Calculations on a neutral carbon vacancy (V(C)) in C1 Co2 Sc1 [P6_222, no. 180] (supercell of 36 atoms) with r²SCAN (remark: doubtful) yield a mean outward shift of the defect site's first shell of neighbours of -0.217 Å and a largest shift of a host atom of 0.252 Å. With r²SCAN, we obtain for a neutral indium-on-antimony antisite (In(Sb)) (site 1 of 2) in As2 In5 Sb3 [Cm, no. 8] (supercell of 30 atoms) a mean outward shift of the defect site's first shell of neighbours of -0.038 Å and a largest shift of a host atom of 0.098 Å. With r²SCAN, we obtain for a neutral calcium vacancy (V(Ca)) in Ca1 O4 S1 [I4_1/a, no. 88] (supercell of 24 atoms) a mean outward shift of the defect site's first shell of neighbours of 0.050 Å and a largest shift of a host atom of 0.219 Å. Calculations on a neutral molybdenum-on-titanium antisite (Mo(Ti)) (next to 4 Mo, 6 Si and 2 Ti) in Mo1 Si4 Ta1 Ti2 [Pmm2, no. 25] (supercell of 32 atoms) with r²SCAN yield a mean outward shift of the defect site's first shell of neighbours of -0.011 Å and a largest shift of a host atom of 0.062 Å. With r²SCAN, we obtain for a neutral aluminum-on-indium antisite (Al(In)) (site 1 of 2) in Al1 As5 In4 [Cm, no. 8] (supercell of 30 atoms) a mean outward shift of the defect site's first shell of neighbours of -0.145 Å and a largest shift of a host atom of 0.154 Å. With r²SCAN, we obtain for a neutral Y vacancy (next to 3 S and 3 Se) in Y8CSe3S4 [R-3m] (32-atom cell) a mean outward shift of the defect site's first shell of neighbours of -0.018 Å and a largest shift of a host atom of 0.073 Å. Calculations on a neutral fluorine vacancy (V(F)) (site 1 of 3) in F7 In1 Sc2 [Cmmm, no. 65] (supercell of 30 atoms) with HSE06 yield a mean outward shift of the defect site's first shell of neighbours of 0.128 Å and a largest shift of a host atom of 0.230 Å. Calculations on a neutral antimony vacancy (V(Sb)) (site 3 of 6) in Ga1 In2 Sb3 [P3m1, no. 156] (supercell of 36 atoms) with r²SCAN yield a mean outward shift of the defect site's first shell of neighbours of -0.736 Å and a largest shift of a host atom of 2.943 Å. Calculations on a neutral indium vacancy (V(In)) (site 4 of 4) in Ga2 In4 P3 Sb3 [P1, no. 1] (supercell of 36 atoms) with r²SCAN yield a mean outward shift of the defect site's first shell of neighbours of -0.539 Å and a largest shift of a host atom of 0.681 Å. Calculations on a neutral phosphorus vacancy (V(P)) in Ba1 Ga1 P1 Zn2 [I4mm, no. 107] (supercell of 25 atoms) with r²SCAN yield a mean outward shift of the defect site's first shell of neighbours of 0.210 Å and a largest shift of a host atom of 0.376 Å. With r²SCAN, we obtain for a neutral molybdenum vacancy (V(Mo)) (site 2 of 2) in Mo2 Ta3 [P4/mmm, no. 123] (supercell of 40 atoms) a mean outward shift of the defect site's first shell of neighbours of -0.016 Å and a largest shift of a host atom of 0.027 Å. Calculations on a neutral niobium vacancy (V(Nb)) (site 4 of 4) in Nb2 P3 Ta1 [Cm, no. 8] (supercell of 48 atoms) with r²SCAN yield a mean outward shift of the defect site's first shell of neighbours of -0.028 Å and a largest shift of a host atom of 0.075 Å. Calculations on a neutral arsenic-on-palladium antisite (As(Pd)) (12-fold site) in As1 Pd5 Zr1 [P4/mmm, no. 123] (supercell of 28 atoms) with r²SCAN yield a mean outward shift of the defect site's first shell of neighbours of 0.042 Å and a largest shift of a host atom of 0.063 Å. Calculations on a neutral strontium-on-sodium antisite (Sr(Na)) in Na1 O6 Ru1 Sr2 [P2_1/c, no. 14] (supercell of 40 atoms) with r²SCAN yield a mean outward shift of the defect site's first shell of neighbours of 0.066 Å and a largest shift of a host atom of 0.208 Å. Calculations on a neutral sulfur vacancy (V(S)) (site 1 of 3) in S3 Se5 Ta1 W3 [Pm, no. 6] (supercell of 24 atoms) with r2SCAN+D3(BJ) yield a mean outward shift of the defect site's first shell of neighbours of -0.097 Å and a largest shift of a host atom of 0.154 Å. Calculations on a neutral calcium vacancy (V(Ca)) in Ca1 I2 [R-3m, no. 166] (supercell of 36 atoms) with r2SCAN+D3(BJ) yield a mean outward shift of the defect site's first shell of neighbours of -0.131 Å and a largest shift of a host atom of 0.156 Å. With PBEsol, we obtain for a neutral Cu vacancy in CrPt9Cu2 [P4/mmm] (48-atom cell) a mean outward shift of the defect site's first shell of neighbours of -0.027 Å and a largest shift of a host atom of 0.033 Å. Calculations on a neutral selenium vacancy (V(Se)) (site 1 of 3) in Pt1 Se3 Te1 Ti1 [P3m1, no. 156] (supercell of 24 atoms) with r2SCAN+D3(BJ) yield a mean outward shift of the defect site's first shell of neighbours of 0.330 Å and a largest shift of a host atom of 0.350 Å. Calculations on a neutral hafnium vacancy (V(Hf)) (site 2 of 5) in C3 Hf8 N3 [P-1, no. 2] (supercell of 28 atoms) with r²SCAN yield a mean outward shift of the defect site's first shell of neighbours of 0.101 Å and a largest shift of a host atom of 0.142 Å. Calculations on a neutral gallium vacancy (V(Ga)) (site 1 of 6) in As1 Ga4 Sb3 [Cm, no. 8] (supercell of 32 atoms) with r²SCAN yield a mean outward shift of the defect site's first shell of neighbours of -0.248 Å and a largest shift of a host atom of 0.348 Å. Calculations on a neutral iridium vacancy (V(Ir)) (site 4 of 5) in Ir1 Ru1 [Cm, no. 8] (supercell of 30 atoms) with r²SCAN yield a mean outward shift of the defect site's first shell of neighbours of -0.033 Å and a largest shift of a host atom of 0.073 Å. With r²SCAN, we obtain for a neutral zirconium vacancy (V(Zr)) (13-fold site) in Mg1 Pt1 Zr2 [P4mm, no. 99] (supercell of 32 atoms) a mean outward shift of the defect site's first shell of neighbours of -0.021 Å and a largest shift of a host atom of 0.391 Å. With r²SCAN, we obtain for a neutral silicon vacancy (V(Si)) (next to 2 Ge, 1 Si and 1 Sn) in Ge2 Si5 Sn5 [P1, no. 1] (supercell of 24 atoms) a mean outward shift of the defect site's first shell of neighbours of -0.453 Å and a largest shift of a host atom of 1.909 Å. With r²SCAN, we obtain for a neutral palladium-on-lanthanum antisite (Pd(La)) (next to 12 Si) in La2 Pd1 Si3 [P6/mmm, no. 191] (supercell of 24 atoms) a mean outward shift of the defect site's first shell of neighbours of -0.003 Å and a largest shift of a host atom of 0.174 Å.